Calculated properties

crystal  symmetry  system  functional  remark  result  lab value
WMoSi4  Pmmn  -  DFT-LDA  doubtful: it includes the strain energy of another functional's geometry  formation energy from the elements -0.50 eV/atom  -
SnGeSi₄  Cm  -  PET-OMAD-S (machine-learned potential)  without LO-TO splitting  highest Γ-point phonon frequency 488 cm-1  -
Ca₄Hf₃SnO₁₂  P1̄  -  SevenNet-l3i5+D3(BJ) (machine-learned potential)  -  K0 160 GPa  -
CuSn₄AuBi₄  C2  -  r²SCAN  doubtful: it includes the strain energy of another functional's geometry  formation energy from the elements 0.10 eV/atom  -
LiZrSiP  P4/nmm  -  PET-OMat-S (machine-learned potential)  -  formation energy from the elements -0.87 eV/atom  -
IrCoGeSi  P2₁  -  MACE-MPA-0 (machine-learned potential)  -  formation energy from the elements -0.38 eV/atom  -
Nb2CN  Amm2  -  r²SCAN  -  average DOS within approximately ±0.4 eV of the Fermi level 0.481 states/eV per atom  -
TiMoCN  P3m1  v_Mo (q = 0) (next to 3 C and 3 N), 32-atom cell, chemical potentials of the pure elements  PET-OMat-S (machine-learned potential)  -  formation energy 4.59 eV  -
InGa₂SbBi₂  P3m1  v_Bi (q = 0) (next to 3 Ga and 1 In), 24-atom cell, chemical potentials of the pure elements  r²SCAN  -  formation energy 2.38 eV  -
ordered Ge₀.₃₁₂₅Si₀.₆₈₇₅  Pm  v_Ge (q = 0) (site 2 of 5), 32-atom simulation cell, Ge-rich chemical potentials  GGA-PBE  -  formation energy 2.48 eV  -
Be₂CdZnTe₃Se(010) surface  Cm  slab thickness = 10.3 Å  GGA-PBEsol  -  calculated band gap 1.91 eV  -
MgBr₂  C2/m  -  PBE+D3(BJ)  -  direction-averaged optical dielectric constant 3.433; mean long-wavelength refractive index 1.853  -
Bi₃SbTe₆  Cm  nanosheet, number of layers: 1  rVV10  doubtful: it includes the strain energy of another functional's geometry  formation energy from the elements -0.09 eV/atom  -
InGa₃Al₂P₆  P3m1  In_Ga (q = 0) (site 2 of 3), 36-atom cell, chemical potentials of the pure elements  GGA-PBEsol  doubtful: it includes the strain energy of another functional's geometry  formation energy 0.28 eV  -
silver subfluoride (Ag₂F)  -  (112̄0) surface, slab thickness = 4.4 Å  GGA-PBEsol  -  average DOS within approximately ±0.2 eV of the Fermi level 0.229 states/eV per atom  -
GeSb₂Se₂Te₂  R3m  nanosheet, number of layers: 1  HSE  doubtful  electron affinity 4.42 eV  -
LiH  Fm-3m  -  HSE03  -  calculated direct band gap 3.779 eV  -
Al₂NP(112̄0) surface  R3m  slab thickness = 10.3 Å  GGA-PBE  -  ionisation energy 4.88 eV  -
MgCdHg₃S₅(100) surface  Imm2  slab thickness = 6.2 Å  GGA-PBE  doubtful: it includes the strain energy of another functional's geometry  surface energy γ 0.31 J/m2  -
WAs2  C2/m  (100) surface, 12.0 Å film  GGA-PBE  -  vacuum work function 4.62 eV  -
Ru₃Ga(0001) surface  P6₃/mmc  slab thickness = 8.6 Å  MACE-MPA-0 (machine-learned potential)  -  surface energy γ 1.98 J/m2  -
HfSnPtSe₆  P3m1  Bi_Sn, substitution level 1/4  GGA-PBEsol  doubtful  M_tot per cell 0.009 μB; maximum site-projected spin moment 0.001 μB  -
carobbiite (KF)  -  -  GGA-PBEsol  -  a-axis lattice constant 5.293 angstrom; ρ 2.602 g/cm³; nearest-neighbor distance averaged over all atoms 2.646 angstrom; shortest interatomic distance 2.646 angstrom  a = 5.34 Å (298 K, x-ray diffraction), density 2.48 g/cm³ (cubic, 298 K)
BAlN₂(010) surface  Pmn2₁  slab thickness = 5.0 Å  DFT-LDA  -  vacuum work function 4.71 eV  -
PdPtTe₄O₁₀  P1̄  nanosheet, number of layers: 1  DFT-LDA  -  calculated band gap 0.00 eV  -
SrAuSi3  I4mm  neutral Si vacancy (5-fold site), under +0.75% of biaxial strain in the (001) plane (on the ordered crystal's own axes), 25-atom cell  r2SCAN+D3(BJ)  -  average DOS within approximately ±0.4 eV of the Fermi level 0.278 states/eV per atom  -
InN  F-43m  As substituting for N, 1 in 16  PET-MAD-S 1.6 (machine-learned potential)  -  substitutional energy 0.86 eV  -
BiSb3Te6  Cm  sheet, 1 layer  HSE  -  electron affinity 4.13 eV  -
MnNiP  P6̄2m  Cu_Ni, doped with 16.7% copper  DFT-LDA  -  average DOS within approximately ±0.4 eV of the Fermi level 0.699 states/eV per atom; M_tot per cell 12.18 μB; maximum site-projected spin moment 2.126 μB  -
ordered InAs₀.₇₅Sb₀.₂₅  Amm2  Sn_As (site 2 of 2), doped with 16.7% tin  GGA-PBEsol  -  a-axis lattice constant 4.440 angstrom; length of lattice vector b 8.723 angstrom; c-axis length 12.63 angstrom; ⟨dNN⟩ (dopant site, 4-fold coordination) 2.757 angstrom; lattice volume change on a per-atom basis 2.553 %  -
PbSb₂O₃S₃  Cm  v_Sb (q = 0), 27-atom cell, chemical potentials of the pure elements  r2SCAN+rVV10  doubtful: it includes the strain energy of another functional's geometry  formation energy 4.65 eV  -
Bi₂Te₂Se  R3̄m  nanosheet, 3-layer-thick film  PBE0@PBE  -  calculated direct band gap 1.013 eV  bulk Bi2Te2Se (R-3m): band gap 0.29 eV (maximum of Bi2Te3-Bi2Se3 alloy series, near this composition)